First-principles data

DFT (r2SCAN) run on Al₃AuRh (P3m1) finished: E_form = -0.7 eV per atom
r2SCAN+rVV10 run on In₄Nb₃O₆ (P6̄m2) finished: G-modulus = 60 GPa, Young's modulus of elasticity = 154 GPa
DFT (r2SCAN) run on MgZr (Pbcm) finished: net magnetic moment μ = 0.0 μ_B/atom
r2SCAN+U run on CuO₂Y (Pnma), spin-unpolarized finished: theoretical density = 5.31 g/cc
r2SCAN+rVV10 run on Co₂Ga₄GeZn (P2), (110) face, spin-unpolarized finished: specific surface energy = 1.3 J m⁻²
DFT (r2SCAN) run on As₈Bi₁₄S₁₂SnTc (P3m1) finished: volume per atom = 27 Å^3/atom
DFT (r2SCAN) run on BaO₄SiSr (Pnma) finished: B0 = 87 GPa
DFT (r2SCAN) run on C₂Hg₂Zr₃ (R3̄m) finished: E_form = -0.7 eV per atom
r2SCAN+D4 run on antimony selenobromide (SbSeBr) (P2₁/m), (001) face finished: valence band maximum below the vacuum level = 6.0 eV
r2SCAN+rVV10 run on Au (Pmmm) finished: net magnetic moment μ = 0.0 μ_B/atom
DFT (LDA) run on GaTi36O18 (P3m1) finished: G-modulus = 107 GPa, Young's modulus of elasticity = 273 GPa
DFT (r2SCAN) run on MoN₁₈Ta₃₅ (Cm) finished: volume per atom = 13 Å^3/atom
HSE06 (on a learned potential's structures, which DFT didn't relax again where its forces were small, with any size correction from that potential's own relaxations, and in HSE06's lattice) run on calcium scandium silicate (Ca₃Sc₂Si₃O₁₂) (Ia3̄d), ion: Ag, by: interstitial, directions: 1 (remark: here with no correction for the supercell's size) finished: silver interstitial migration energy along the most favorable pathway (HSE06) = 0.36 eV
r2SCAN+rVV10 run on Na₈Se₁₂Ta₂W (Cc) finished: E_form = -1.0 eV per atom
DFT (r2SCAN) run on GeNi₄P (Pnma) finished: E_form = -0.4 eV per atom
DFT (r2SCAN) run on MnRuAl2 (Fm-3m) finished: G-modulus = 51 GPa, Young's modulus of elasticity = 137 GPa
DFT (PBEsol) run on InP (Pa-3) finished: E_form = -0.1 eV per atom; vs expt.: InP (F-43m): formation enthalpy = -88.7 kJ/mol (298 K)
r2SCAN+rVV10 run on In2AsP (I-42d) finished: calculated direct band gap = 0.59 eV
DFT (r2SCAN) run on InMgPt (F4̄3m), (110) face finished: specific surface energy = 1.0 J m⁻²
DFT (r2SCAN) run on neodymium indate (NdInO₃) (R3c) finished: B0 = 135 GPa
DFT (r2SCAN) run on YCo (Pm-3m) finished: Fermi velocity (RMS average) = 4.44 10⁵ m/s, ωp,a = 3.31 eV, plasma frequency along the b axis = 3.31 eV, Drude plasma frequency for E ∥ c = 3.31 eV
DFT (r2SCAN) run on Ge₇O₁₆Pb (P1) finished: theoretical density = 4.38 g/cc, formation energy ΔEcp relative to the most competing phases = 119 meV/atom, cohesive energy = 4.74 eV per atom
r2SCAN+rVV10 run on CsAlTe2 (I-42d) finished: volume per atom = 39 Å^3/atom
r2SCAN+rVV10 run on TiSi2N4 (P-3m1) finished: E_form = -1.4 eV per atom
DFT (r2SCAN) run on AuBTi₂ (Cmcm) finished: B0 = 180 GPa
r2SCAN+rVV10 run on AlLiSb₂Se₂Sr₃ (P2₁/c), (102̄) face finished: specific surface energy = 0.6 J m⁻²
DFT (r2SCAN) run on SeZr₂ (P4/nmm) finished: E_form = -1.0 eV per atom
RPBE run on LaP₂Pt₆Sr (P4/nmm), (101) face finished: RPBE adsorption energy of O = 0.22 eV, E_ads of CO (RPBE) = -1.03 eV, RPBE adsorption energy of O relative to that of CO = 1.26 eV
DFT (r2SCAN) run on V5Mn4Fe2 (I4/mmm), (110) surface finished: specific surface energy = 2.3 J m⁻²
DFT (r2SCAN) run on Ge₂NiPSZr₂ (P4/nmm) finished: net magnetic moment μ = 0.0 μ_B/atom
HSEsol run on La₁₂O₂₄Sn₂SrTc (R3̄) finished: maximum local magnetic moment = 3.52 μ_B, magnetization = 0.09 T
r2SCAN+U run on HgMnO₁₂Te₃ (P2/c), (001) face, on: cation finished: H₂O adsorption energy at a metal or metalloid cation site = -1.26 eV, NH₃ adsorption energy at a metal or metalloid cation site = -1.91 eV, ΔΔE_ads(H₂O − NH₃) at a metal/metalloid ion site = 0.64 eV